Computed values

ordered AgBr₀.₅I₁.₂₅Cl₀.₂₅ (space group Cm, #8) by HISS (remark: doubtful: it includes the strain energy of another functional's geometry) → alloy formation enthalpy from the Pm parent compounds Ag₂BrCl₃ and Ag₂BrI₃ -28.53 meV per atom